First-principles data

Q: What does TASK give for a neutral Li monovacancy in a sheet of LiSnBr3 (20-atom cell)?
A: The total magnetization of the cell is 1 μB and the max. atomic spin moment ms is 0.239 μB.

Q: What does DFT-r2SCAN give for tetragonal NaAgIn2Te4 [I-42m]?
A: The hole effective mass (harmonic mean over directions) is 0.300 m₀.

Task: estimate the DFT (LDA) result for the wurtzite-derived ZnTiN2 (010) surface (13.0 Å film).
Answer: ionization potential (IP) 4.77 eV

Task: estimate the r2SCAN+rVV10 result for a neutral H monovacancy in monoclinic HCrO2 [Cc] (32-atom cell).
Answer: calculated max. energy gap near EF 2.010 eV and calculated E_gap (HOMO-LUMO) 0.049 eV
Experimentally, HCrO2 (phase not stated) has an optical gap of 3.0 eV (n-type inner layer of passive film on Cr, pH 8.5 buffer, photocurrent spectroscopy).

Q: What does DFT-PBEsol give for the monoclinic Mn4CuO8 (100) surface [C2/m] (7.6 Å film)?
A: The specific surface energy is 1.23 J/m².

Q: What does optB86b-vdW give for orthorhombic Cr2WPt [Ama2]?
A: The magnetic moment is 0.18 μ_B/atom.

Q: What does r2SCAN+rVV10+SOC give for Hf substituting for Ta (site 3 of 3) in Ta3WO6 [R3] (1 in 12) (remark: doubtful: the cells may differ in a second way, such as a distortion that only some of them made, so their differences needn't come from the stated change)?
A: The density of states within about 0.4 eV of the Fermi energy is 0.319 states/eV per atom.

Q: What does r2SCAN+D3(BJ) give for Ru replacing Cd in chalcopyrite CdSiAs2 [I-42d] (1 in 10)?
A: The total magnetization of the cell is 2 μB and the max. atomic spin moment ms is 1.139 μB.

Q: What does DFT-HSE06 give for tetragonal MoSn5 [I4/mcm]?
A: The calculated Eg is 0.00 eV.

Q: What does DFT-PBEsol give for a neutral Sc monovacancy (16-fold site) in monoclinic Sc3Cu2Al7 [C2/m] (36-atom cell, from the pure elements)?
A: The formation enthalpy is 3.00 eV.

Q: What does WC give for tetragonal CaZn3Ga [I4mm]?
A: The density of states within about 0.2 eV of the Fermi energy is 0.411 states/eV per atom.

Task: estimate the HSE06+D3(BJ) result for a nanosheet of monoclinic ZrPtSe2Te2 [Cm] (2 layers) (remark: doubtful).
Answer: electron affinity χ 4.78 eV